First-principles data

According to GGA-PBEsol, the (100) face of NiSnTe4Tl2 (No. 121) (8.4 Å film) has a surface energy σ of 0.26 J/m^2.

At the GGA-PBE level, the (010) face of P2TaV (No. 44) (4.9 Å film) shows a surface energy σ of 2.71 J/m^2.

According to SevenNet-0 (machine-learned potential), the (001) face of pseudobrookite-type MgO5Ti2 (15.2 Å film) has a surface energy σ of 1.03 J/m^2.

According to LDA, the (11-20) face of PbSeSnTe (No. 160) (6.7 Å film) (remark: doubtful: it includes the strain energy of another functional's geometry) has a surface energy σ of 0.57 J/m^2.

According to PET-OMat-S (machine-learned potential), the (11-20) surface of InAl4P3As2 (R3m) (6.0 Å film) has a surface energy σ of 0.76 J/m^2.

According to GGA-PBE, the (11-20) face of Ni2Pd (No. 164) (4.0 Å film) has a surface energy σ of 1.81 J/m^2.

In experiments on the (001) surface of IK (Fm-3m), the surface energy is 0.139 J/m² ((001) face, extrapolated to 0 K, cleavage or contact angle). At the GGA-PBE level, the (001) face of B1 IK (14.0 Å film) shows a surface energy σ of 0.08 J/m^2.

At the GGA-PBEsol level, the (11-20) face of CNNbZr (No. 160) (6.4 Å film) shows a surface energy σ of 3.05 J/m^2.

As measured, CHf (phase not stated) has a mean surface energy of 2.13 J/m² (1723 K, multiphase equilibrium). At the GGA-PBEsol level, the (10-10) face of CHf (No. 186) (9.8 Å film) shows a surface energy σ of 2.20 J/m^2.

At the GGA-PBEsol level, the (11-20) face of Al3AsGa2Sb4 (No. 160) (8.6 Å film) shows a surface energy σ of 0.59 J/m^2.

At the PET-OMat-S (machine-learned potential) level, the (010) face of CoFe3 (No. 65) (5.9 Å film) shows a surface energy σ of 2.44 J/m^2.

Measurements on Zr (α (hcp), P63/mmc) find a mean surface energy of 1.9 J/m². According to PET-MAD-S 1.6 (machine-learned potential), the (10-11) face of hcp Zr (14.8 Å film) has a surface energy σ of 1.77 J/m^2.

At the GGA-PBE level, the (100) face of FeNi3 (No. 139) (5.3 Å film) shows a surface energy σ of 2.30 J/m^2.

According to r²SCAN, the (010) face of Mg3Pb2Se6Sn (No. 12) (12.4 Å film) has a surface energy σ of 0.43 J/m^2.

According to GGA-PBE, the (11-20) surface of InGaMgO4 (R3m) (8.4 Å film) (remark: doubtful: it includes the strain energy of another functional's geometry) has a surface energy σ of 1.12 J/m^2.

At the GGA-PBEsol level, the (001) face of rocksalt InN (11.6 Å film) shows a surface energy σ of 0.93 J/m^2.